Calculated properties

La2SnO5 [Pnma, #62]
functional: r2SCAN (on a learned potential's structures, which DFT didn't relax again where its forces were small, with any size correction from that potential's own relaxations)
remark: here with no correction for the supercell's size
migration barrier for interstitial Cu along the easiest path: 0.831 eV

Ga4As2O9 [Pbam, #55], ion: Cu, by: interstitial, directions: 1
functional: r2SCAN (on a learned potential's structures, which DFT didn't relax again where its forces were small, with any size correction from that potential's own relaxations)
migration barrier for interstitial Cu along the easiest path: 1.34 eV

CaFe2O4-type strontium indate
functional: r2SCAN (on a learned potential's structures, which DFT didn't relax again where its forces were small, with any size correction from that potential's own relaxations)
migration barrier for interstitial Cu along the easiest path: 0.589 eV

In2V2O7 [C2/m]
functional: r2SCAN+U (on a learned potential's structures, which DFT didn't relax again where its forces were small, with any size correction from that potential's own relaxations)
migration barrier for interstitial Cu along the easiest path: 0.23 eV

CaMg30TiO32 [P4/mmm, #123]
functional: r2SCAN+U (on a learned potential's structures, which DFT didn't relax again where its forces were small, with any size correction from that potential's own relaxations)
remark: here with no correction for the supercell's size
migration barrier for interstitial Cu along the easiest path: 0.678 eV

InNbO3 [R-3, #148], ion: Cu, by: interstitial, directions: 1
functional: r2SCAN (on a learned potential's structures, which DFT didn't relax again where its forces were small, with any size correction from that potential's own relaxations)
remark: here with no correction for the supercell's size
migration barrier for interstitial Cu along the easiest path: 0.775 eV

EuLu2O4 [Pnma, #62]
functional: r2SCAN (on a learned potential's structures, which DFT didn't relax again where its forces were small, with any size correction from that potential's own relaxations)
migration barrier for interstitial Cu along the easiest path: 0.488 eV

orthorhombic nickel(II) arsenate
functional: r2SCAN+U (on a learned potential's structures, which DFT didn't relax again where its forces were small, with any size correction from that potential's own relaxations)
migration barrier for interstitial Cu along the easiest path: 0.908 eV

normal spinel magnesium gallate, ion: Cu, by: interstitial, directions: 1
functional: r2SCAN (on a learned potential's structures, which DFT didn't relax again where its forces were small, with any size correction from that potential's own relaxations)
migration barrier for interstitial Cu along the easiest path: 0.2 eV

ZrVO4 [P2/c, #13]
functional: r2SCAN (on a learned potential's structures, which DFT didn't relax again where its forces were small, with any size correction from that potential's own relaxations)
migration barrier for interstitial Cu along the easiest path: 0.501 eV

BaNi2(AsO4)2 [R-3, #148]
functional: r2SCAN+U (on a learned potential's structures, which DFT didn't relax again where its forces were small, with any size correction from that potential's own relaxations)
migration barrier for interstitial Cu along the easiest path: 0.461 eV

Ba4RuO6 [R-3c, #167]
functional: r2SCAN (on a learned potential's structures, which DFT didn't relax again where its forces were small, with any size correction from that potential's own relaxations)
migration barrier for interstitial Cu along the easiest path: 0.91 eV

SrCoRuO5 [P21/c, #14], ion: Cu, by: interstitial, directions: 1
functional: r2SCAN+U (on a learned potential's structures, which DFT didn't relax again where its forces were small, with any size correction from that potential's own relaxations)
remark: here with no correction for the supercell's size
migration barrier for interstitial Cu along the easiest path: 1.359 eV

La3YO6 [Ia-3], ion: Cu, by: interstitial, directions: 1
functional: r2SCAN (on a learned potential's structures, which DFT didn't relax again where its forces were small, with any size correction from that potential's own relaxations)
migration barrier for interstitial Cu along the easiest path: 1.401 eV

monoclinic indium vanadate [C2/m, #12]
functional: r2SCAN (on a learned potential's structures, which DFT didn't relax again where its forces were small, with any size correction from that potential's own relaxations)
migration barrier for interstitial Cu along the easiest path: 0.541 eV

post-perovskite magnesium metagermanate
functional: r2SCAN (on a learned potential's structures, which DFT didn't relax again where its forces were small, with any size correction from that potential's own relaxations)
remark: here with no correction for the supercell's size
migration barrier for interstitial Cu along the easiest path: 0.233 eV

LuAsO4 [I41/a], ion: Cu, by: interstitial, directions: 1
functional: r2SCAN (on a learned potential's structures, which DFT didn't relax again where its forces were small, with any size correction from that potential's own relaxations)
migration barrier for interstitial Cu along the easiest path: 1.519 eV

Ba2ZnTeO6 [R-3m], ion: Cu, by: interstitial, directions: 1
functional: r2SCAN (on a learned potential's structures, which DFT didn't relax again where its forces were small, with any size correction from that potential's own relaxations)
remark: here with no correction for the supercell's size
migration barrier for interstitial Cu along the easiest path: 0.682 eV

Ga4TiO8 [C2/m, #12], ion: Cu, by: interstitial, directions: 1
functional: r2SCAN (on a learned potential's structures, which DFT didn't relax again where its forces were small, with any size correction from that potential's own relaxations)
migration barrier for interstitial Cu along the easiest path: 0.141 eV

calcium ferrite-type CaAl2O4 [Pnma, #62]
functional: r2SCAN (on a learned potential's structures, which DFT didn't relax again where its forces were small, with any size correction from that potential's own relaxations)
migration barrier for interstitial Cu along the easiest path: 0.257 eV

Ba2InNbO6 [Fm-3m]
functional: r2SCAN (on a learned potential's structures, which DFT didn't relax again where its forces were small, with any size correction from that potential's own relaxations)
migration barrier for interstitial Cu along the easiest path: 0.977 eV

TbBi2O4Br [P4/mmm]
functional: r2SCAN (on a learned potential's structures, which DFT didn't relax again where its forces were small, with any size correction from that potential's own relaxations)
migration barrier for interstitial Cu along the easiest path: 0.456 eV

Sc3MoN4 [P2/c, #13]
functional: r2SCAN (on a learned potential's structures, which DFT didn't relax again where its forces were small, with any size correction from that potential's own relaxations)
remark: here with no correction for the supercell's size
migration barrier for interstitial Cu along the easiest path: 0.969 eV

Mg2ZnO3 [Immm, #71], ion: Cu, by: interstitial, directions: 1
functional: r2SCAN (on a learned potential's structures, which DFT didn't relax again where its forces were small, with any size correction from that potential's own relaxations)
migration barrier for interstitial Cu along the easiest path: 1.089 eV

Tm2GeO5 [Pnma]
functional: r2SCAN (on a learned potential's structures, which DFT didn't relax again where its forces were small, with any size correction from that potential's own relaxations)
migration barrier for interstitial Cu along the easiest path: 0.133 eV

Nd2GeO5 [P21/c, #14]
functional: r2SCAN (on a learned potential's structures, which DFT didn't relax again where its forces were small, with any size correction from that potential's own relaxations)
migration barrier for interstitial Cu along the easiest path: 0.577 eV

Gd4N2Se3 [C2/m, #12]
functional: r2SCAN (on a learned potential's structures, which DFT didn't relax again where its forces were small, with any size correction from that potential's own relaxations)
remark: here with no correction for the supercell's size
migration barrier for interstitial Cu along the easiest path: 0.815 eV

Ca2Mn3O8 [C2/m, #12]
functional: r2SCAN (on a learned potential's structures, which DFT didn't relax again where its forces were small, with any size correction from that potential's own relaxations)
remark: here with no correction for the supercell's size
migration barrier for interstitial Cu along the easiest path: 0.683 eV

Pr2ScNbO7 [Imma, #74], ion: Cu, by: interstitial, directions: 1
functional: r2SCAN (on a learned potential's structures, which DFT didn't relax again where its forces were small, with any size correction from that potential's own relaxations)
migration barrier for interstitial Cu along the easiest path: 1.243 eV

GdVO4 [I41/amd]
functional: r2SCAN (on a learned potential's structures, which DFT didn't relax again where its forces were small, with any size correction from that potential's own relaxations)
migration barrier for interstitial Cu along the easiest path: 0.068 eV

NaInSi2O6 pyroxene
functional: r2SCAN (on a learned potential's structures, which DFT didn't relax again where its forces were small, with any size correction from that potential's own relaxations)
migration barrier for interstitial Cu along the easiest path: 0.917 eV

Ba2InTaO6 [Fm-3m]
functional: r2SCAN (on a learned potential's structures, which DFT didn't relax again where its forces were small, with any size correction from that potential's own relaxations)
migration barrier for interstitial Cu along the easiest path: 0.949 eV